DFT results

a freestanding (111)-oriented HfO₂ thin film 8 cation layers thick, cut from the ferroelectric orthorhombic Pca2_1 phase (in-plane variable-cell relaxation, area A taken as cut, bare surfaces, polar axis ∥ [001]) was studied in r2SCAN+rVV10 (remark: not checked against measurements), where its spacing between cation layers 1 and 2 (counted from the polarization's positive face) equals 2.962 Å, its spacing between cation layers 2 and 3 (counted from the polarization's positive face) equals 2.975 Å, its spacing between cation layers 3 and 4 (counted from the polarization's positive face) equals 2.976 Å, its spacing between cation layers 4 and 5 (counted from the polarization's positive face) equals 2.976 Å, its spacing between cation layers 5 and 6 (counted from the polarization's positive face) equals 2.975 Å and its spacing between cation layers 6 and 7 (counted from the polarization's positive face) equals 2.976 Å. Within r2SCAN+rVV10, a freestanding (111)-oriented Hf₀.₅Zr₀.₅O₂ thin film 8 cation layers thick, cut from the ferroelectric orthorhombic Pca2_1 phase (Ps along c, interleaved Hf and Zr atomic layers, nothing adsorbed) (remark: not checked against measurements) is found to have a spacing between cation layers 1 and 2 (counted from the polarization's positive face) of 2.952 Å, a spacing between cation layers 2 and 3 (counted from the polarization's positive face) of 2.964 Å, a spacing between cation layers 3 and 4 (counted from the polarization's positive face) of 2.964 Å, a spacing between cation layers 4 and 5 (counted from the polarization's positive face) of 2.965 Å, a spacing between cation layers 5 and 6 (counted from the polarization's positive face) of 2.966 Å and a spacing between cation layers 6 and 7 (counted from the polarization's positive face) of 2.961 Å. a slab model of the antipolar orthorhombic Pbca ZrO₂ (001) surface (free-standing, 6 cation layers) (orientation given for a 10.1 × 5.3 × 5.1 Å bulk cell, uncapped film at its equilibrium in-plane lattice constants, areas referred to the as-cut film) was studied in r2SCAN+rVV10 (remark: not checked against measurements), where its spacing between cation layers 1 and 2 (counted from the surface, mean of both faces) equals 2.511 Å, its spacing between cation layers 2 and 3 (counted from the surface, mean of both faces) equals 2.550 Å and its spacing between cation layers 3 and 4 (counted from the surface, mean of both faces) equals 2.546 Å.